Calculated properties

Formula, Symmetry, Method, Result
Fe2Pt3Cu2, Cmmm, r²SCAN, EFG Vzz (Fe) 3.92 ×10²¹ V/m²; iron electric field gradient (EFG) asymmetry parameter 0.54; EFG Vzz (Cu) -1.73 ×10²¹ V/m²; copper electric field gradient (EFG) asymmetry parameter 0.22; magnitude of e²qQ/h at the Cu site 9.22 MHz; maximum copper nuclear quadrupole resonance (NQR) frequency 4.65 MHz
Ag3AuF6, P2_1/c, r²SCAN, electron band mass 2.70 m_e
ScZr3Ir2, Pmc2_1, r²SCAN, real dielectric function ε1(633 nm) 4.5; imaginary part of the dielectric function at 633 nm 19
Ni3Cu13, Amm2, r²SCAN, partial DOS of Ni 3d states at EF per eV and Ni atom 1.00; partial DOS of Cu 3d states at EF per eV and Cu atom 0.11
YScAg6, C2/m, r²SCAN, formation enthalpy -0.2 eV atom⁻¹
La2Mg3In4, Cmce, r²SCAN, formation enthalpy -0.4 eV atom⁻¹
V4AuZnC2, P-6m2, r²SCAN, "mean ε2 over 800–2500 nm (interband only, no Drude term) 45"
AlOCl, Pmmn, r2SCAN+rVV10, elastic stiffness constant C11 223 GPa; elastic stiffness constant C12 74.6 GPa; elastic stiffness constant C13 9.9 GPa; elastic stiffness constant C22 226 GPa; elastic stiffness constant C23 11.5 GPa; elastic stiffness constant C33 37.3 GPa
MgAl3, P63/mmc, r²SCAN, Al 3p PDOS per atom integrated over occupied states 2.3; Al 3p-band center vs. EF (occupied states) -3.89 eV
Zr2Fe3Ru, P63/mmc, r²SCAN, "plasma frequency ωp 2.76 eV; √⟨v_F²⟩ 2.82 ×10⁵ m/s; ρλ 19.6 ×10⁻¹⁶ Ω m²; min. plasma freq. 2.33 eV; ωp,max 3.45 eV; electrical resistivity times electron mean free path (ρ·λ) for transport along the best axis 12.7 ×10⁻¹⁶ Ω m²"
TbS2, P2_1/c, r²SCAN, "conduction-band density-of-states effective mass 0.39 m_e; effective density of states at the conduction band edge at 300 K 6e+18 cm⁻³; energy separation between the two lowest conduction bands 1.27 eV; mh* 0.39 m_e; m*_DOS,h 2.0 m_e; hole effective density of states (Nv) at 300 K 6.9e+19 cm⁻³"
Sr2AgAu, P2_1/m, r²SCAN, elastic stiffness constant C44 19.8 GPa; elastic stiffness constant C55 15.7 GPa; elastic stiffness constant C66 21.4 GPa; elastic stiffness constant C15 -0.8 GPa; elastic stiffness constant C25 -0.9 GPa; elastic stiffness constant C35 2.4 GPa
Na2ZrGeS5, Cmc21, r2SCAN + SOC, band gap Eg including spin-orbit coupling (r2SCAN) 1.33 eV
Sr3Pt8Ga, R3m, r²SCAN, "unscreened Drude ħω_p 3.62 eV; minimum unscreened plasma energy over polarizations 3.37 eV; αs (opaque sample) 43 %; visible light transmission (VLT) through a 10 nm film 22 %; width of the photon-energy range with hyperbolic dispersion 0.00 eV; mean ε2 over 800–2500 nm (interband only, no Drude term) 31"
La2YScSb4, P2/m, r2SCAN+rVV10, real dielectric function ε1(633 nm) 8.7; imaginary part of the dielectric function at 633 nm 12
Ti5NbBi2, P-4m2, r²SCAN, Ti 3d PDOS per atom integrated over occupied states 3.0; Ti 3d-band center vs. EF (occupied states) -1.40 eV; Nb 4d PDOS per atom integrated over occupied states 4.6; Nb 4d-band center vs. EF (occupied states) -1.67 eV; Bi 6s PDOS per atom integrated over occupied states 1.6; Bi 6s-band center vs. EF (occupied states) -12.17 eV
C14H18I2N2P2, P2_1, r2SCAN+rVV10, VB1–VB2 splitting 0.00 eV
YScAl, Cmcm, r²SCAN, "mean ε2 over 800–2500 nm (interband only, no Drude term) 25"
La2CoIn, P4/mmm, r²SCAN, EFG Vzz (La) 1.81 ×10²¹ V/m²; lanthanum electric field gradient (EFG) asymmetry parameter 0.00; magnitude of e²qQ/h at the La site 9.01 MHz; maximum lanthanum nuclear quadrupole resonance (NQR) frequency 1.93 MHz; EFG Vzz (Co) 1.11 ×10²¹ V/m²; cobalt electric field gradient (EFG) asymmetry parameter 0.00
Fe2Ni6Cu, C2/m, r²SCAN, d ln μ/d ln V of the magnetic moment μ 0.52; bulk modulus −V(∂P/∂V) 203 GPa
Ca2CuSi, P21/m, r²SCAN, electronic density of states at the Fermi level N(EF) 0.45 per eV per atom
Ta4MnRu3, Pmmm, r²SCAN, calculated band gap with SOC 0.00 eV
MgAg2In, P63/mmc, r²SCAN, avg. Bader vol. (Mg) 7.1 Å^3; avg. Bader vol. (Ag) 23.9 Å^3; avg. Bader vol. (In) 23.8 Å^3
PrRhSi2, Cmcm, r²SCAN, elastic stiffness constant C11 185 GPa; elastic stiffness constant C12 84.7 GPa; elastic stiffness constant C13 81.6 GPa; elastic stiffness constant C22 221 GPa; elastic stiffness constant C23 101 GPa; elastic stiffness constant C33 190 GPa
HfGeMoO6, P4_2nm, r2SCAN+U, Mo 4d PDOS per atom integrated over occupied states 3.7; occupied Mo 4d band center relative to the valence band maximum -3.73 eV; O 2p PDOS per atom integrated over occupied states 5.0; occupied O 2p band center relative to the valence band maximum -3.79 eV
ZrCu2, I4/mmm, r²SCAN, Zr 4d PDOS per atom integrated over occupied states 3.3; Zr 4d-band center vs. EF (occupied states) -2.42 eV; Cu 3d PDOS per atom integrated over occupied states 9.7; Cu 3d-band center vs. EF (occupied states) -3.60 eV
C8H10Cl3PTi, P-1, r2SCAN+rVV10, hull distance 96 meV per atom; crystal binding energy relative to isolated atoms 4.63 eV atom⁻¹; density 1.80 g/cm^3
SrCo6O11, P63/mmc, HSE06, largest absolute integrated magnetization in any Co atomic sphere 2.39 μB
NaPrO2, I4_1/amd, r²SCAN, "conduction-band density-of-states effective mass 0.42 m_e; effective density of states at the conduction band edge at 300 K 6.8e+18 cm⁻³; energy separation between the two lowest conduction bands 0.41 eV; mh* 1.0 m_e; m*_DOS,h 9.9 m_e; hole effective density of states (Nv) at 300 K 7.9e+20 cm⁻³"
BiGa2IrO8, Cmmm, r²SCAN, elastic stiffness constant C11 481 GPa; elastic stiffness constant C12 30.4 GPa; elastic stiffness constant C13 101 GPa; elastic stiffness constant C22 315 GPa; elastic stiffness constant C23 184 GPa; elastic stiffness constant C33 441 GPa
LaAuOSe, P4bm, r²SCAN, calculated bandgap 1.5 eV
Ta4Mo2Ga3C3, C2/c, r²SCAN, EFG Vzz (Mo) -1.29 ×10²¹ V/m²; molybdenum electric field gradient (EFG) asymmetry parameter 0.74; magnitude of e²qQ/h at the Mo site 0.684 MHz; maximum molybdenum nuclear quadrupole resonance (NQR) frequency 0.189 MHz